LaRh2B2N in I4/mmm by MS0 => N(E) within ~0.2 eV of EF 0.158 states/eV per atom
Au1 O2 Sr1 in C2/m, neutral oxygen monovacancy (5-fold site), 24-atom cell, from the pure elements by LDA (remark: doubtful: it includes the strain energy of another functional's geometry) => formation enthalpy 2.99 eV
Nb3Te4 in P63/m, Br substituting for Te (6-fold site), 1 in 16 by r²SCAN+D3(BJ) => energy of substitution -0.06 eV
AgZnVO4 in I-4, (100) surface, 7.6 Å film by HSE06 => avg. NN distance rNN 1.800 Å, geometric slab thickness excluding atomic radii 7.357 Å, minimum interatomic distance 1.629 Å
Z phase (NbCrN), tin atom occupying a chromium lattice site, 1 in 8 by SCAN+rVV10 => N(E) within ~0.4 eV of EF 0.413 states/eV per atom
B2 Hf2 Mn1 in P4/mbm by HSE06 => N(E) within ~0.2 eV of EF 0.237 states/eV per atom
Cu2 Mg1 S2 Se2 Si1 in C2, arsenic atom occupying a sulfur lattice site, 1 in 8 by HSE06 (remark: doubtful: it includes the strain energy of another functional's geometry) => energy of substitution 2.16 eV
Ti5In3 in Cmmm, Ga substituting for In (next to 4 In and 8 Ti), 1 in 12 by HSE06 => N(E) within ~0.4 eV of EF 0.735 states/eV per atom
B19 MoRh in Pmma, (100) surface, 13.1 Å film by PBEsol => vacuum work function 4.80 eV
Ca7 Cu1 O12 Pt2 in C2 by r2SCAN => highest spin moment of any atom 0.626 Bohr magnetons
As1 Au1 Te1 in P2_1/c by PET-MAD-S 1.6 (machine-learned potential) => lowest q = 0 optical phonon frequency ν_opt (minus sign if imaginary) 16.66 cm⁻¹
ordered Hg0.2Zn0.8S0.2Te0.8 in R3m by r2SCAN (remark: doubtful: the gap is so narrow that the bands may be inverted) => mh* (harmonic average over directions) 0.169 m0
BiGaO3 in Pmc21, neutral O vacancy (site 3 of 3), 30-atom cell by HISS+SOC => calculated largest energy gap near the Fermi level 2.140 eV, calculated energy of the lowest unoccupied state relative to the highest occupied state 2.140 eV
Bi1 Sc1 Te3, neutral scandium-on-bismuth antisite defect in a sheet, 35-atom cell by r2SCAN (remark: doubtful) => ionization potential (IP) 6.25 eV
Bi2 Pb1 Po4 in R-3m, neutral interstitial bismuth, 28-atom cell, from the pure elements by HSE06 (remark: doubtful: it includes the strain energy of another functional's geometry) => formation enthalpy 1.70 eV
Na2 O4 W1 in I4_1/amd, tantalum atom occupying a tungsten lattice site, 1 in 4 by LDA (remark: doubtful: it includes the strain energy of another functional's geometry) => energy of substitution 1.07 eV